DFT-r2SCAN run on underdense amorphous InGaZnO4 of density 4.75 g/cm³, O atom (bonded to 1 In and 2 Ga at 1.89 to 2.12 Å), pristine, quenched model 5 (remark: such values missed their lab check; a learned potential made the glass) finished: ¹⁷O quadrupolar coupling constant C_Q = 4.95 MHz, EFG asymmetry parameter η = 0.13
DFT-r2SCAN run on amorphous In-Ga-Zn oxide (In:Ga:Zn = 4:2:3), In atom (neighbours O at 2.19, 2.19, 2.20, 2.23 and 2.24 Å; H at 1.83 Å; nearest metal Ga at 2.95 Å; 1.83 Å from the defect) at an O vacancy holding one H (charge -1; as H on metal; the missing O was bonded to 3 In; nearest metals In at 1.4 Å, In at 2.1 Å, In at 2.3 Å, Zn at 2.9 Å and Zn at 3.3 Å) (remark: not checked against measurements; a learned potential made the glass; it may ionize in a larger cell; metals trap two of the electrons, and in HSE06 such forms are almost never as stable as charge +1; without the cell's charged background, about 0.2 eV higher per unit of positive charge; with the core hole its sign may differ) finished: In 1s binding energy shift in the initial-state approximation, relative to the In mean in the pristine film = -0.06 eV, initial-state In 1s core-level binding energy shift relative to the same atom in the defect-free structure = -0.16 eV